Computed values

Compound & Symmetry & Case & Functional & Work function [eV] \\
\hline
PtNi2Ga & I-4m2 & (100) surface, 3.7 Å film & GGA-PBEsol & 5.00 \\
WAlO4 & Cmmm & (010) surface, 10.0 Å film & DFT-LDA & 5.48 \\
PtPd5GeSi2 & Amm2 & (0 1 0) slab, thickness t = 22.3 Å & GGA-PBEsol & 4.78 \\
CoO2 & - & 2D form & BEEF-vdW & 8.04 \\
ScNiGa2 & Cmcm & (0 1 0) slab, thickness t = 9.5 Å & r2SCAN meta-GGA & 3.39 \\
Fe2Pt3 & Fdd2 & (010) surface, 6.5 Å film & MS-PBEl & 4.66 \\
Zr2Ti3N5 & Immm & (010) surface, 6.6 Å film & DFT-LDA & 3.08 \\
Ba2Pt3 & - & (110) film, about 7 Å thick & DFT-LDA & 3.27 \\
MoPd5 & - & film with its surfaces parallel to the (10-10) planes, t_film ≈ 8 Å, surface ∥ parent {11-20}_hex & WC & 4.68 \\
BaPt2Sb2 & C2/m & (1 1 0) slab, thickness t = 4.8 Å & GGA-PBEsol & 3.25 \\
CaPd2Sn & - & film with its surfaces parallel to the (001) planes, approximately 11 Å thick, indexed in the unit cell of the ordered structure & HSE12 & 2.94 \\
TaV4Mo5 & P4/mmm & (1 1 0) slab, thickness t = 8.7 Å & DFT-LDA & 4.44 \\